| Crystal | Space group | Method | Result |
|---|---|---|---|
| Lu3Mg2VS8 | R-3m | DFT (r2SCAN) | Mg–S nearest-neighbor distance 2.42 Å; V–S nearest-neighbor distance 2.52 Å; Lu–S nearest-neighbor distance 2.64 Å |
| KTlGa2Cl8 | R-3 | r²SCAN+rVV10 | Ga–Cl nearest-neighbor distance 2.17 Å; K–Cl nearest-neighbor distance 3.16 Å; Tl–Cl nearest-neighbor distance 3.38 Å |
| K3HoBr6 | P2_1/c | r²SCAN+rVV10 | Ho–Br nearest-neighbor distance 2.77 Å; K–Br nearest-neighbor distance 3.17 Å |
| Y8RuZn2 | C2/m | DFT (r2SCAN) | Y–Zn nearest-neighbor distance 2.83 Å; Y–Ru nearest-neighbor distance 2.85 Å |